tetragonal Cd3Ga2Si2As4S4 [P-4, #81] by Meep, on r2SCAN with the gap of HSE06 → metalens zone efficiency at 633 nm 79 %
Na12Sr2Ca(CN2)9 [P-3m1] by r2SCAN (remark: without LO-TO splitting) → top zone-centre optical mode 2128 cm⁻¹
rhombohedral YScSnSe4 [R3m, #160] by r2SCAN+rVV10 → V/N 26.6 Å³/atom
tetragonal Ni4Ru2Rh [I4/mmm, #139], gap: HSE06, wavelength: 365, period: 100, width: 30, height: 150 by an index that was given by hand (remark: with an index that was given by hand) → polarization extinction ratio (PER) of the wire grid at 365 nm 43.4 dB, wire grid polarizer transmission (365 nm) 62 %, thin-film refractive index (n) at λ = 365 nm 3.49, film extinction coefficient at 365 nm 2.86